Simulation summary

non-crystalline InGaZnO₄ formed by cooling at 270 kelvin per picosecond, In atom (neighbours O at 2.02, 2.11, 2.16, 2.20 and 2.26 Å; nearest metal Zn at 3.03 Å; 5.02 Å from the defect) at an O vacancy (charge +1; the missing O was bonded to 2 In and 2 Zn; nearest metals Zn at 1.9 Å, In at 2.2 Å, In at 2.3 Å, Zn at 2.5 Å and Zn at 3.2 Å) by LAK on r2SCAN geometries (remark: not checked against measurements; a learned potential made the glass; the isotropic part lacks core polarization; this form is never the stable one in HSE06) -> isotropic ¹¹⁵In HFCC 98.0 MHz, principal hyperfine parameter Aii of ¹¹⁵In (smallest in magnitude) 95.0 MHz, second-strongest principal hyperfine coupling to the indium-115 nucleus 95.0 MHz, largest-magnitude principal value of the ¹¹⁵In hyperfine tensor 103 MHz